Crystal; Symmetry; System; Method; Remark; Calculated band gap [eV]
Ba2SrWO6; C2/m; -; vdW-DF; -; 2.79
ZrAgInSn; Pmmm; -; HSE06; -; 0.00
trigonal Be1 Hg2 S4 Zn1; P3m1; -; r2SCAN; -; 0.70
monoclinic Mg1 Pb2 Se4 Sn1; Pm; -; PBE0; -; 2.14
orthorhombic ordered MoSb0.5P0.5; Pmn2_1; -; HSE06; -; 0.00
orthorhombic Nb1 Rh4 Sn2 V1; Cmmm; -; optPBE-vdW; not the ground state; 0.00
Y6C2NO3; C2/m; at 4 GPa; HSE06; -; 0.00
cubic Ca1 Ga1 La1 Pd1; F-43m; -; PBEsol+SOC; -; 0.00